Calculated properties

Formula & Space group & Functional & Result \\
\hline
Mg3Pt2Si4 & C2/m & r2SCAN meta-GGA & shear modulus of elasticity 37.1 GPa; tensile modulus 99.0 GPa; Poisson's ratio (μ) 0.33; crystal density 6.31 g/cm^3; bulk modulus (K) 88.5 GPa; universal anisotropic index 2.3 \\
Ba$_6$RhAu$_3$ & No. 14 & r2SCAN meta-GGA & zz component of the Rh electric-field-gradient tensor in its principal axis system -1.71 ×10²¹ V/m²; rhodium electric field gradient (EFG) asymmetry parameter 0.44 \\
YPt$_2$Sn & No. 11 & r2SCAN meta-GGA & Drude plasma frequency 4.35 eV; Fermi velocity v$_F$ (rms) 6.42 ×10⁵ m/s; ρ$_{0λ}$ product 17.4 ×10⁻¹⁶ Ω m²; plasma frequency along the direction where it is lowest 3.16 eV; largest principal value of ω$_p$ 5.41 eV; product of resistivity and electron mean free path along the most favourable axis 11.6 ×10⁻¹⁶ Ω m² \\
LiGdPo$_2$ & No. 166 & r²SCAN+rVV10 & hole effective mass m$_h$* in the (001) plane 1.2 m0; m$_h$* along c 0.25 m0 \\
La$_2$Np$_2$O$_7$ & No. 227 & r2SCAN meta-GGA & shortest Np–O distance 2.23 Å; shortest La–O distance 2.42 Å \\
Bi$_6$TaO$_{12}$ & No. 148 & r2SCAN meta-GGA & electronic density of states N(E$_F$) with SO coupling 0.48 per eV per atom \\
Rb4Cu3PuCl12 & Fmmm & r²SCAN+U+rVV10 & modulus of the Pu atomic spin moment with SO coupling 3.88 Bohr magnetons; total m$_s$ (with SOC) 2.85 μB per formula unit \\
Ca$_4$Rh & No. 141 & r2SCAN meta-GGA & Rh 4d orbital occupancy per atom 9.1; Rh 4d-band center vs. E$_F$ (occupied states) -1.95 eV \\
TlSeO2F & P21/m & r²SCAN+rVV10 & shortest Se–O distance 1.65 Å; shortest Se–F distance 1.88 Å; shortest Tl–O distance 2.78 Å \\
La3Pd3Pt & Imm2 & r2SCAN meta-GGA & average partial charge on lanthanum by Bader partitioning 1.49 e; average partial charge on palladium by Bader partitioning -1.07 e; average partial charge on platinum by Bader partitioning -1.27 e \\
ZrF$_4$·3H$_2$O & No. 14 & HSE06 hybrid DFT & theoretical VBM–CBM gap 7.4 eV \\
Dy$_2$W$_3$O$_{12}$ & No. 15 & r2SCAN meta-GGA & ratio of bulk modulus to shear modulus 2.04; speed of sound (longitudinal) 4.18 km s⁻¹; v$_t$ 2.28 km s⁻¹; Debye-averaged speed of sound 2.54 km s⁻¹; θ$_{Debye}$ 318 K; minimum lattice thermal conductivity κ$_{min}$ 0.86 W/mK \\
UCoGa & No. 189 & r2SCAN meta-GGA & absorptive part ε$_2$ of the interband dielectric function averaged from 800 to 2500 nm 40 \\
ordered Zr$_{1.5}$Ti$_{0.5}$Zn & No. 123 & r2SCAN meta-GGA & zz component of the Ti electric-field-gradient tensor in its principal axis system 3.01 ×10²¹ V/m²; titanium electric field gradient (EFG) asymmetry parameter 0.00; absolute value of eQV_zz/h at the titanium nucleus 18.0 MHz; position of the highest-frequency peak in the titanium NQR spectrum 3.85 MHz; zz component of the Zn electric-field-gradient tensor in its principal axis system -1.30 ×10²¹ V/m²; zinc electric field gradient (EFG) asymmetry parameter 0.00 \\
Ba$_2$ScNpO$_6$ & No. 12 & r2SCAN meta-GGA & hole eff. mass (19° from a) 2.9 m0; effective hole mass parallel to b 4.5 m0; hole effective mass at 19° from the normal to the ab plane 8.3 m0 \\
Y$_{10}$IrSb$_5$ & No. 26 & r²SCAN+rVV10 & formation enthalpy -1.1 eV atom⁻¹ \\